Calculated properties

formula & space group & method & elastic constant C44 [GPa] \\
\hline
In2SeS & P-6m2 & PET-OMat-S+D3(BJ) (machine-learned potential) & 7.83 \\